| compound | space group | case | theory | remark | result |
|---|---|---|---|---|---|
| Sc8P3S4O | R-3m | I substituting for S (site 1 of 2), 1 in 8 | DFT (PBEsol) | - | electronic density of states near the Fermi level (within about 0.4 eV) 0.418 states/eV per atom |
| InB₃P₂As₂ | Amm2 | - | GAM | - | electronic density of states near the Fermi level (within about 0.4 eV) 0.035 states/eV per atom |
| IrCo₁₄Pt | P4/mmm | - | DFT (PBEsol) | - | electronic density of states near the Fermi level (within about 0.4 eV) 1.240 states/eV per atom; electron spin polarization in an energy window around EF -44.45 %; largest atomic spin magnetic moment 1.727 μB |
| In₄NP₂As | Pmm2 | Sb_N, 1 in every 4 substituted | DFT (PBEsol) | - | electronic density of states near the Fermi level (within about 0.4 eV) 0.075 states/eV per atom |
| NiZrGeAs | P4/nmm | - | DFT-LDA | - | electronic density of states near the Fermi level (within about 0.4 eV) 0.642 states/eV per atom |
| ordered PtGe₀.₅Sn₀.₅ | Pmmn | - | r2SCAN+SOC | - | electronic density of states near the Fermi level (within about 0.4 eV) 0.370 states/eV per atom |
| MgIn7 | Fm-3m | neutral Mg interstitial, 32-atom cell | optPBE-vdW | doubtful | electronic density of states near the Fermi level (within about 0.4 eV) 0.481 states/eV per atom |
| GeSb₃Se₆ | P1 | Cl_Se (next to 1 Ge and 1 Sb), 1 in every 18 substituted | rVV10 | doubtful: the cells may differ in a second way, such as a distortion that only some of them made, so their differences needn't come from the stated change | electronic density of states near the Fermi level (within about 0.4 eV) 0.443 states/eV per atom |
| V₂Pt₉Zn | P4/mmm | neutral Vac_Zn, 48-atom supercell | r2SCAN meta-GGA | - | electronic density of states near the Fermi level (within about 0.4 eV) 0.813 states/eV per atom; electron spin polarization in an energy window around EF 33.33 %; total magnetic moment per cell 6.777 μB; largest atomic spin magnetic moment 1.355 μB |
| Fe₄Al₃B₂ | P4/mmm | - | HSE12s | - | electronic density of states near the Fermi level (within about 0.4 eV) 0.140 states/eV per atom |
| Ir₂Cu₃Al₅ | C2/m | neutral Al_Ir, 30-atom supercell | v2-sregTM | - | electronic density of states near the Fermi level (within about 0.4 eV) 0.276 states/eV per atom |
| Ti₅In₃ | Cmmm | Ga_In (next to 4 In and 8 Ti), 1 in every 12 substituted | r2SCAN meta-GGA | - | electronic density of states near the Fermi level (within about 0.4 eV) 1.115 states/eV per atom |
| HfNb₆MoN₈ | Pmm2 | - | r2SCAN meta-GGA | - | electronic density of states near the Fermi level (within about 0.4 eV) 0.239 states/eV per atom |
| Ti₃Cu | Pm3̄n | neutral V_Cu, 32-atom supercell | HSE06 hybrid DFT | - | electronic density of states near the Fermi level (within about 0.4 eV) 0.730 states/eV per atom |
| Sc6Al2CN | Fm-3m | - | DFT-LDA | - | electronic density of states near the Fermi level (within about 0.4 eV) 0.370 states/eV per atom |
| Mg₆CuGa₂ | P6̄2m | - | DFT (PBEsol) | - | electronic density of states near the Fermi level (within about 0.4 eV) 0.388 states/eV per atom |
| RhPdIn₂ | P4/mmm | - | DFT (PBEsol) | - | electronic density of states near the Fermi level (within about 0.4 eV) 0.443 states/eV per atom |
| BaPd₅Au₇ | C2 | - | HSE06 hybrid DFT | - | electronic density of states near the Fermi level (within about 0.4 eV) 0.300 states/eV per atom |
| Ti₆Sn₂O | P3̄m1 | - | DFT-LDA | - | electronic density of states near the Fermi level (within about 0.4 eV) 1.073 states/eV per atom |
| MnFe₈Pt₂Pd | Pm | neutral Fe_Pt (next to 11 Fe and 1 Mn), 24-atom supercell | r2SCAN meta-GGA | not the ground state | electronic density of states near the Fermi level (within about 0.4 eV) 0.669 states/eV per atom; electron spin polarization in an energy window around EF -54.70 %; total magnetic moment per cell 57.37 μB; largest atomic spin magnetic moment 3.571 μB |
| Ta₄Mo₅ | I4/mmm | - | HISS | - | electronic density of states near the Fermi level (within about 0.4 eV) 0.531 states/eV per atom |
| Ti₂NiB₂ | P4/mbm | Cu_Ni, 1 in every 8 substituted | HSE06 hybrid DFT | - | electronic density of states near the Fermi level (within about 0.4 eV) 0.385 states/eV per atom |
| SrPdRhGe₂ | P4/nmm | neutral Ge_Pd, 30-atom supercell | HSE06 hybrid DFT | - | electronic density of states near the Fermi level (within about 0.4 eV) 0.285 states/eV per atom |
| ScHf₅C₆ | C2/m | - | r2SCAN+SOC | - | electronic density of states near the Fermi level (within about 0.4 eV) 0.221 states/eV per atom |